First-principles data

Formula, Space group, Case, Theory, Remark, Result
wurtzite Al0.75Sc0.25N with Be on 8.33% of the cation sites and O on 8.33% of the anion sites, -, "stress-free, one quasi-random Al32Sc12Be4N44O4 cell", DFT (r2SCAN), the same calculation in r2SCAN+rVV10 missed its lab check, optical permittivity perpendicular to c 4.62; optical permittivity along c 4.86
amorphous SiO₂ with 1.4 free OH groups per nm², -, "one impact of a neutral 15 eV Ar atom, incident along the normal, aimed at a point 0.1 Å from the middle of the widest gap between the top atoms, on a line that passes 0.78 Å from O 3.4 Å below the top and 1.48 Å from Si 3.7 Å below the top, slab at 0 K", r2SCAN molecular dynamics, "the total energy wasn't well conserved; one trajectory, not a mean; a learned potential made the glass", greatest recoil energy of any of the slab's O atoms 4.36 eV; greatest recoil energy of any of the slab's Si atoms 0.88 eV; greatest recoil energy of any of the slab's H atoms 0.07 eV
wurtzite ZnO, -, "Cᵢ, chemical potentials referenced to the elemental phases", rev-vdW-DF2 with HSE06 band edges, a lower state may be missing; not checked against measurements, formation energy with Fermi level in mid gap 3.33 eV; most stable charge with Fermi level in mid gap 2 e
product complex of the gas-phase reaction Hf(N(CH3)2)3Cp + C6H5OH → Hf(OC6H5)(N(CH3)2)2Cp + HN(CH3)2, -, "singlet; second reactant: a molecular model of a phenolic hydroxyl; surface modeled: an oxidised carbon mask, or a resist", ωB97X-D3(BJ), -, H-N distance (bond that the reaction forms) 1.02 Å; H-N Mayer bond order (bond that the reaction forms) 0.93
*CH₃CH₂CH₂ → *CH₃CHCH₂ + *H over Rh(111), -, -, harmonic transition-state theory on RPBE//rev-vdW-DF2, -, "log10 of the forward rate constant in s⁻¹ (200 °C) 9.8; log10 of the forward rate constant in s⁻¹ (300 °C) 10.4; log10 of the forward rate constant in s⁻¹ (400 °C) 10.8; log10 of the backward rate constant in s⁻¹ (300 °C, per site at unit coverages) 6.3"
the reaction NH3* → NH2* + H* on Ru(10-15), -, -, optB88-vdW//rev-vdW-DF2, the same calculation in rev-vdW-DF2 missed its lab check, activation barrier from the adsorbed reactant 0.89 eV; energy of the transition state relative to the gas-phase reactant -0.45 eV
rhombohedral YOF, R3̄m, Nᵢ, DFT (r2SCAN), the guest may have taken a host atom's site, Bader charge of the N atom (defect charge -3) -1.84 e
unimolecular decomposition of HCNH(g) to HCN(g) and H(g), -, parent molecule: iminomethyl radical, r2SCAN-D4//ωB97X-D3(BJ), not checked against measurements, bond dissociation energy at 0 K 1.01 eV
diamond cubic Si, Fd3̄m, "Fᵢ-V_Si, charge 0, spin 1/2, about Cs symmetry, nucleus: Si with 4 Si at 2.36 Å, 5.85 Å from the atom with the most spin, mean of 2 alike", hybrid DFT (HSE06), the isotropic part lacks core polarization, principal ²⁹Si hyperfine value (smallest in size) -14.3 MHz; principal ²⁹Si hyperfine value (middle in size) -14.8 MHz; principal ²⁹Si hyperfine value (largest in size) -20.9 MHz
clean W(110) surface, -, "reaction Mo(PhEt)2 → C16H19Mo* + H* (by C-H scission; Mo(PhEt)2 = bis(ethylbenzene)molybdenum) at a full inhibitor layer of 3-hexyne (bound by hexyne → C6H9* + ½ H2; 3.4 per nm²), less one molecule per cell,, in-plane cell area 1.48 nm²", rev-vdW-DF2//r2SCAN+rVV10, not checked against measurements; a structure isn't fully relaxed, "transition-state energy (relative to the separated reactants) -0.01 eV; shift of the transition-state energy by the inhibitor (inhibited less uninhibited surface, each at its best site) 3.23 eV; reaction energy (from the separated reactants to the adsorbed products) -1.00 eV"
monoclinic HfO₂, P2₁/c, "Oᵢ-Oᵢ, charge -1, spin 1/2, about C1 symmetry, nucleus: O with 2 O at 2.01 to 2.27 Å and 3 Hf at 2.09 to 2.36 Å, part of the defect and with the most spin", hybrid DFT (HSE06), this charge is never the stable one, net p spin on the atom (in its PAW sphere) 0.492 electrons
step SiH₃N(C(CH₃)(NCH(CH₃)₂))(CH(CH₃)₂)(ad) → SiH₂N(C(CH₃)(NCH(CH₃)₂))(CH(CH₃)₂)(ad) + H(ad) at the Ni-terminated (100) face of δ-phase Ni₂Si (axis convention b < a < c), -, -, optB88-vdW//rev-vdW-DF2, the same calculation in rev-vdW-DF2 missed its lab check; it probably has a faster way to split; the top lies below the separated reactants or products, activation barrier from the adsorbed reactant -0.03 eV; energy of the transition state relative to the gas-phase reactant -2.77 eV
CO adsorbed on IrSi(011) with Si termination (axes b < a < c), -, slab cell with a surface area of 1.57 nm², RPBE//rev-vdW-DF2, "not checked against measurements; the surface itself rearranges; at best metastable in rev-vdW-DF2; a forced packing, past saturation", mean adsorption energy per adsorbate (negative if bound) (15.3 per nm²) 0.23 eV
"amorphous Si₃N₄ film surface with NH₂ and NH site densities of 4.3 and 4.3 nm⁻², respectively", -, "reaction [C4H7O2]* + HfCl4 → Cl* + [C4H7O2]HfCl3 at a full inhibitor layer of butanoic acid (bound by nPrCOOH + NH2* → C4H7O2* + NH3; 4.3 per nm²), less one molecule per cell,, 1.16 nm² supercell, gas pressure 10 Pa", transition-state theory on ωB97M-V//r2SCAN+rVV10, not checked against measurements; an unconfirmed saddle; its edge-sharing tetrahedra may be unusually reactive; one patch of a glass that a learned potential made; the slab has a lower form; with estimated vibrations, "log10 of the net rate per site in s⁻¹, ignoring competing reactions (150 °C) -10.9; log10 of the net rate per site in s⁻¹, ignoring competing reactions (250 °C) -6.3; log10 of the net rate per site in s⁻¹, ignoring competing reactions (350 °C) -3.5"
gaseous InMe2(CH2Ph)⁺, -, "doublet, cation of: (benzyl)dimethylindium", ωB97X-D3(BJ), -, zero-point energy 5.163 eV
regular silicon-silicon bond near the interface of SiO₂ on Si₀.₅Ge₀.₅(001) biaxially strained to match silicon, -, "1.6 Å into the Si0.5Ge0.5 from interface 1, total charge 0, reaction: Si-Si + H2 → Si-H + H-Si", HISS, one path at one site in one model; the reactants have a lower arrangement; not checked against measurements, forward barrier 1.87 eV; reaction energy (final less initial state) -0.04 eV
rutile TiO₂, P4₂/mnm, "Ag_Ti, spin-polarized, total moment 0 μB at charge state +1 and 1 μB at charge state 0", HISS, the same atoms are lower as another defect; depends on the cell's size; such values missed their lab check, vertical emission energy if radiative (electron capture at charge +1) 2.17 eV; vertical photoionization energy (electron release from charge 0) 4.13 eV
amorphous In-Zn oxide (In:Zn = 1:2), -, "O atom (bonded to 2 In and 2 Zn; 2.97 Å from the defect) at interstitial H (charge -1; as H on metal; nearest metals Zn at 1.6 Å, In at 2.3 Å, In at 2.5 Å, Zn at 2.8 Å and In at 3.1 Å)", DFT (r2SCAN), such values missed their lab check; a learned potential made the glass; the structure isn't a minimum in HSE06; usually not the lowest form at this charge; includes a lasting rearrangement of the glass, quadrupole coupling C_Q of ¹⁷O 3.11 MHz; field-gradient asymmetry η 0.24
O_ad on free-standing ML GaS, -, -, hybrid DFT (HSE06), "the same atoms are lower as another defect; such sites, shapes and spins missed their lab check", "net spin moment (charge +1) 1 μB; distance from the O atom to its nearest neighbour, S (charge +1) 1.50 Å; height of the O atom above the sheet's outer atomic plane (charge +1) 1.32 Å; Bader charge of the O atom (charge +1) -1.12 e; net spin moment (charge 0) 0.0 μB; distance from the O atom to its nearest neighbour, S (charge 0) 1.58 Å"
SiCl₃⁺ + O₂CH + 2e⁻ channel in electron ionization of gas-phase SiCl₃(O₂CH), -, -, ωB97M-V//ωB97X-D3(BJ), not checked against measurements, thermochemical threshold energy at 0 K 12.87 eV
electron attachment to an isolated AlH(OSiH₃) molecule with dissociation into neutral AlH and the SiH₃O⁻ anion, -, -, PBE0-D3(BJ)//ωB97X-D3(BJ), not checked against measurements, thermochemical threshold energy at 0 K 1.22 eV
Ru₂B₃, P6₃/mmc, -, r2SCAN+SOC, not checked against measurements, ballistic conductance per area (across the (0001) plane) 0.338 ×10¹⁵ S/m²; ballistic conductance per area (across the (10-10) plane) 0.505 ×10¹⁵ S/m²; ballistic conductance per area (across the (11-20) plane) 0.537 ×10¹⁵ S/m²; ballistic conductance per area (across the (10-11) plane) 0.517 ×10¹⁵ S/m²; ballistic conductance per area (mean over all planes) 0.507 ×10¹⁵ S/m²
NiAl(110) (clean surface), -, surface Al atom (bonded to 6 Ni and 4 Al; level with the surface's top heavy atom; one of 8 alike), r2SCAN on r2SCAN+rVV10 geometries, -, "Bader charge of Al (ground state) 1.45 e; Bader charge of Al (with the core hole, counting its charge) -0.10 e"
"aqueous conversion of [Sc(NH3)(OH)(H2O)4]²⁺ (octahedral, singlet) to [Sc(NH3)(OH)(H2O)5]²⁺ (capped octahedral, singlet)", -, water in the balanced reaction taken as liquid, ωB97M-V/SMD//B3LYP-D4 with 12 explicit outer waters and a learned potential's vibrations, not checked against measurements; unsure by about 10 kJ/mol, standard Gibbs energy change at 25 °C 8.0 kJ/mol
amorphous InGaZnO4, -, "In atom (neighbours O at 2.01, 2.05, 2.08, 2.30 and 2.34 Å; nearest metal Ga at 3.14 Å; 4.95 Å from the defect) at an O vacancy holding two H (charge +1; as two H on metals; the missing O was bonded to 1 Ga and 2 Zn; nearest metals Zn at 1.7 Å, Zn at 2.6 Å, Ga at 3.5 Å, Zn at 3.5 Å and Zn at 3.5 Å)", HSE06 on r2SCAN geometries, a learned potential made the glass; this form is never the stable one in HSE06, net s spin on the atom (in its PAW sphere) 0.000 electrons; net p spin on the atom (in its PAW sphere) 0.000 electrons; net d spin on the atom (in its PAW sphere) 0.000 electrons
"monoclinic ZrO₂ of space group P21/c with a cation-site Ge fraction of 12.5%, dopants filling adjacent cation planes in sequence normal to the polar phase's b axis", -, "σ = 0, Zr₂₈Ge₄O₆₄ supercell", r2SCAN+rVV10, the monoclinic phase is strongly distorted, effective coordination number of Ge 4.9; mean bond length of Ge 1.860 Å; effective coordination number of Zr 6.5; mean bond length of Zr 2.131 Å; effective coordination number of O 3.1; mean bond length of O 2.085 Å
"amorphous Si₃₆N₂₂C₂₈H₅₄ (SiCN:H, [H] = 39 at.%)", -, "reaction Si-H + CH3OH → Si-OCH3 + H2 of one molecule with one Si-H bond, at one 1.49 Å bond picked for a low product, with the attacked Si bonded to 1 H, 1 N and 2 C, and the leaving H to 1 Si", transition-state theory on r2SCAN+rVV10, not checked against measurements; the glass is a bond-switching model; no tunnelling or back reaction, "log10 of the prefactor in s⁻¹ (including the zero-point term, 900 °C) 12.6"
amorphous In-Ga-Zn-O (In:Ga:Zn = 1:1:4), -, "Zn atom (bonded to 4 O at 1.88 to 2.08 Å) (the 2nd highest in coupling of 3 such), defect-free, melt-quenched sample 2", DFT (r2SCAN), such values missed their lab check; a learned potential made the glass, quadrupole coupling C_Q of ⁶⁷Zn -20.7 MHz; field-gradient asymmetry η 0.89
gamma-TiH, P4₂/mmc, DFT-r2SCAN optimised crystal structure, LAK + Boltzmann transport with a constant mean free path, the same calculation in r2SCAN missed its lab check; the lattice has imaginary phonons at 295 K in one or more functionals; a component's sign depends on the scattering that is assumed; so anisotropic that a polycrystal's value can lie far from the mean, ordinary weak-field Hall coefficient at 295 K (negative if electron-like) (field along a) 0.400 ×10⁻¹⁰ m³/C; ordinary weak-field Hall coefficient at 295 K (negative if electron-like) (field along c) 1.94 ×10⁻¹⁰ m³/C; ordinary weak-field Hall coefficient at 295 K (negative if electron-like) (averaged over directions) 0.914 ×10⁻¹⁰ m³/C
SiGe, F-43m, "recoiling Ge atom, bonded to 4 Si, 144-atom cell at 0 K, kicked along [1 0.08 0.09], 55° from pointing at a bonded neighbour, on a line that passes 1.4 Å from the Si atom 4.4 Å ahead", r2SCAN molecular dynamics, -, farthest excursion of the struck atom (after a recoil of 6.91 eV) 1.69 Å; farthest excursion of the struck atom (after a recoil of 8.29 eV) 2.09 Å; farthest excursion of the struck atom (after a recoil of 9.95 eV) 2.62 Å; farthest excursion of the struck atom (after a recoil of 11.9 eV) 3.13 Å; farthest excursion of the struck atom (after a recoil of 14.3 eV) 3.51 Å; farthest excursion of the struck atom (after a recoil of 17.2 eV) 3.76 Å
OH-terminated amorphous Al₂O₃ (7.2 OH nm⁻²), -, surface O atom (bonded to H and Al; accepting an H bond from O; 0.5 Å below the surface's top heavy atom), PBEsol ΔSCF on r2SCAN+rVV10 geometries, "one small patch, and a learned potential made the glass; the surface is metastable, as it has a lower form", "core-level O 1s binding energy (from the vacuum level, calibrated to one measured line) 537.18 eV; core-level O 1s binding-energy shift (relative to the substrate's own line) 1.14 eV"
hydrogen-terminated 4H-SiC(0001) with a single Si–H bond on every outermost Si atom, -, "adsorbed atomic O, areal coverage of 1.02 per square nanometer", r2SCAN on r2SCAN+rVV10 geometries, "at best metastable, as a reacted form is lower; a bond of the surface opens", shift of the vacuum level by the adsorbate (relative to the adsorbate-free surface) 0.06 eV